First-principles data

EuLaPt2Zn2 (P-3m1) by PBEsol → theoretical density 10.64 g cm⁻³, mean nearest-neighbour distance 2.742 angstrom, lattice parameter along the a axis 4.403 angstrom, c-axis length 7.548 angstrom, avg. NN distance at the Eu site (12 neighbors) 3.149 angstrom
V2Zn5In (C222) by r²SCAN → theoretical density 7.242 g cm⁻³, mean nearest-neighbour distance 2.687 angstrom, lattice parameter along the a axis 5.445 angstrom, lattice parameter b 8.394 angstrom, c-axis length 5.454 angstrom, avg. NN distance at the In site (12 neighbors) 2.820 angstrom
ordered HfS0.5Se1.5 (P-3m1) by r2SCAN+rVV10 → theoretical density 7.048 g cm⁻³, mean nearest-neighbour distance 2.617 angstrom, lattice parameter along the a axis 7.438 angstrom, c-axis length 6.156 angstrom, avg. NN distance at the Hf site (6 neighbors) 2.637 angstrom
GeZr2TiO8 (Cmm2) by HSE06 → theoretical density 5.308 g cm⁻³, mean nearest-neighbour distance 1.945 angstrom, lattice parameter along the a axis 6.603 angstrom, lattice parameter b 6.610 angstrom, c-axis length 6.178 angstrom, avg. NN distance at the Ge site (6 neighbors) 1.918 angstrom
W2STe2Se (Cm) by r2SCAN+rVV10 → theoretical density 9.043 g cm⁻³, mean nearest-neighbour distance 2.558 angstrom, lattice parameter along the a axis 27.90 angstrom, lattice parameter b 3.379 angstrom, c-axis length 5.844 angstrom, β (conventional cell) 101.9 °
ZnScAlSe3Te (P1) by r²SCAN → theoretical density 4.284 g cm⁻³, mean nearest-neighbour distance 2.468 angstrom, lattice parameter along the a axis 5.671 angstrom, lattice parameter b 5.686 angstrom, c-axis length 7.202 angstrom, avg. NN distance at the Sc site (4 neighbors) 2.632 angstrom
ordered Si0.5Ge0.5O2 (P2/c) by r²SCAN → theoretical density 5.448 g cm⁻³, mean nearest-neighbour distance 1.783 angstrom, lattice parameter along the a axis 4.198 angstrom, lattice parameter b 5.180 angstrom, c-axis length 4.619 angstrom, β (conventional cell) 91.25 °
ZrGe (Cmcm) by r²SCAN → theoretical density 7.247 g cm⁻³, mean nearest-neighbour distance 2.684 angstrom, lattice parameter along the a axis 3.829 angstrom, lattice parameter b 10.14 angstrom, c-axis length 3.868 angstrom, shortest Zr nearest-neighbor distance 2.735 angstrom
GaTaO4 (C2/m) by r²SCAN → theoretical density 7.008 g cm⁻³, mean nearest-neighbour distance 1.888 angstrom, lattice parameter along the a axis 12.49 angstrom, lattice parameter b 3.803 angstrom, c-axis length 6.598 angstrom, β (conventional cell) 107.9 °
Cs2H2FI3 (Fmm2) by HSE06 → theoretical density 3.375 g cm⁻³, mean nearest-neighbour distance 2.225 angstrom, lattice parameter along the a axis 9.761 angstrom, lattice parameter b 11.55 angstrom, c-axis length 11.66 angstrom, mean radius of the first coordination shell around the iodine site 2.059 angstrom
Pt3VSe2Te6 (P3m1) by r2SCAN+rVV10 → theoretical density 8.710 g cm⁻³, mean nearest-neighbour distance 2.679 angstrom, lattice parameter along the a axis 3.767 angstrom, c-axis length 24.20 angstrom, avg. NN distance at the V site (6 neighbors) 2.737 angstrom
Mg2STe (R-3m) by r²SCAN → theoretical density 3.977 g cm⁻³, mean nearest-neighbour distance 2.746 angstrom, lattice parameter along the a axis 3.943 angstrom, c-axis length 19.37 angstrom, avg. NN distance at the Mg site (6 neighbors) 2.794 angstrom
half-Heusler ZrCoBi, +2% axial strain in the [110] direction by r²SCAN → theoretical density 10.00 g cm⁻³, mean nearest-neighbour distance 2.660 angstrom, minimum distance from Zr to its nearest neighbors 2.654 angstrom, first-shell Zr bond distance (max.) 2.717 angstrom, ⟨ε_⊥⟩ -0.557 %
Sc2HfO5 (Cmcm) by r²SCAN → theoretical density 5.396 g cm⁻³, mean nearest-neighbour distance 2.038 angstrom, lattice parameter along the a axis 3.928 angstrom, lattice parameter b 10.41 angstrom, c-axis length 10.49 angstrom, avg. NN distance at the Sc site (6 neighbors) 2.126 angstrom
TaWVC3 (R3) by r²SCAN → theoretical density 12.00 g cm⁻³, mean nearest-neighbour distance 2.157 angstrom, lattice parameter along the a axis 5.087 angstrom, c-axis length 8.367 angstrom, avg. NN distance at the V site (6 neighbors) 2.191 angstrom
Nb3Mo3Al2 (R32) by r²SCAN → theoretical density 7.934 g cm⁻³, mean nearest-neighbour distance 2.602 angstrom, lattice parameter along the a axis 7.174 angstrom, c-axis length 8.742 angstrom, avg. NN distance at the Nb site (14 neighbors) 2.946 angstrom
Co4Ni4As3P (I4mm) by r²SCAN → theoretical density 8.460 g cm⁻³, mean nearest-neighbour distance 2.221 angstrom, lattice parameter along the a axis 5.003 angstrom, c-axis length 11.39 angstrom, mean nearest-neighbour (NN) distance of phosphorus for a coordination number of 5 2.192 angstrom, mean nearest-neighbour (NN) distance of arsenic for a coordination number of 5 2.296 angstrom
Sr2Mg2Pt2Si3Ge (C2) by r²SCAN → theoretical density 6.506 g cm⁻³, mean nearest-neighbour distance 2.639 angstrom, lattice parameter along the a axis 6.018 angstrom, lattice parameter b 10.86 angstrom, c-axis length 6.025 angstrom, β (conventional cell) 91.20 °
Cu2PtNi (Pmmm) by PBEsol → theoretical density 13.03 g cm⁻³, mean nearest-neighbour distance 2.496 angstrom, lattice parameter along the a axis 2.645 angstrom, lattice parameter b 3.545 angstrom, c-axis length 5.176 angstrom, avg. NN distance at the Cu site (12 neighbors) 2.581 angstrom
ordered Zn0.75Cd0.25As2 (P-3m1) by r²SCAN → theoretical density 6.386 g cm⁻³, mean nearest-neighbour distance 2.641 angstrom, lattice parameter along the a axis 7.413 angstrom, c-axis length 4.961 angstrom, mean nearest-neighbour (NN) distance of cadmium for a coordination number of 6 2.827 angstrom, mean nearest-neighbour (NN) distance of zinc for a coordination number of 6 2.725 angstrom
Nb6Al2InC3 (Cm) by r²SCAN → theoretical density 7.048 g cm⁻³, mean nearest-neighbour distance 2.363 angstrom, lattice parameter along the a axis 5.394 angstrom, lattice parameter b 9.343 angstrom, c-axis length 7.351 angstrom, β (conventional cell) 104.2 °
SrSc2TiO6 (P-3m1) by PBEsol → theoretical density 4.174 g cm⁻³, mean nearest-neighbour distance 2.052 angstrom, lattice parameter along the a axis 3.548 angstrom, c-axis length 11.73 angstrom, avg. NN distance at the Ti site (8 neighbors) 2.127 angstrom
CdMg2O3 (P3m1) by r²SCAN → theoretical density 4.370 g cm⁻³, mean nearest-neighbour distance 1.998 angstrom, lattice parameter along the a axis 3.315 angstrom, c-axis length 8.344 angstrom, avg. NN distance at the Mg site (4 neighbors) 1.998 angstrom
Ag3AuTeSe (Cm) by r2SCAN+D3(BJ) → theoretical density 8.077 g cm⁻³, mean nearest-neighbour distance 2.558 angstrom, lattice parameter along the a axis 8.016 angstrom, lattice parameter b 8.295 angstrom, c-axis length 4.513 angstrom, β (conventional cell) 94.91 °
TiVCN (P4mm) by r²SCAN → theoretical density 5.583 g cm⁻³, mean nearest-neighbour distance 2.065 angstrom, lattice parameter along the a axis 2.972 angstrom, c-axis length 8.406 angstrom, avg. NN distance at the V site (6 neighbors) 2.103 angstrom
Hf3ZrTi2Au3Cu3 (Cmm2) by r²SCAN → theoretical density 12.04 g cm⁻³, mean nearest-neighbour distance 2.738 angstrom, lattice parameter along the a axis 4.714 angstrom, lattice parameter b 14.15 angstrom, c-axis length 6.217 angstrom, mean nearest-neighbour (NN) distance of titanium for a coordination number of 14 3.041 angstrom
SrSeS (Cmcm) by HSE06+D3 → theoretical density 3.982 g cm⁻³, mean nearest-neighbour distance 2.532 angstrom, lattice parameter along the a axis 4.104 angstrom, lattice parameter b 19.72 angstrom, c-axis length 4.095 angstrom, avg. NN distance at the Sr site (9 neighbors) 3.163 angstrom
tin ditelluride (P63/mmc) by r2SCAN+rVV10 → theoretical density 6.696 g cm⁻³, mean nearest-neighbour distance 3.074 angstrom, lattice parameter along the a axis 4.217 angstrom, c-axis length 12.04 angstrom, avg. NN distance at the Sn site (6 neighbors) 3.074 angstrom
Mo2Cu3Ni (P-6m2) by PBEsol → theoretical density 9.562 g cm⁻³, mean nearest-neighbour distance 2.550 angstrom, lattice parameter along the a axis 2.612 angstrom, c-axis length 12.97 angstrom, avg. NN distance at the Cu site (12 neighbors) 2.624 angstrom
YLiSTe (R-3m) by HSE06 → theoretical density 4.266 g cm⁻³, mean nearest-neighbour distance 2.728 angstrom, lattice parameter along the a axis 4.505 angstrom, c-axis length 33.95 angstrom, avg. NN distance at the Li site (4 neighbors) 2.773 angstrom
Pt2Cu5Ag (I4/mmm) by r²SCAN → theoretical density 12.81 g cm⁻³, mean nearest-neighbour distance 2.624 angstrom, lattice parameter along the a axis 5.448 angstrom, c-axis length 7.126 angstrom, mean nearest-neighbour (NN) distance of copper for a coordination number of 12 2.657 angstrom, mean nearest-neighbour (NN) distance of silver for a coordination number of 12 2.657 angstrom
Nb3SeS5 (R3) by r2SCAN+D3(BJ) → theoretical density 4.841 g cm⁻³, mean nearest-neighbour distance 2.480 angstrom, lattice parameter along the a axis 5.869 angstrom, c-axis length 17.87 angstrom, avg. NN distance at the Nb site (6 neighbors) 2.494 angstrom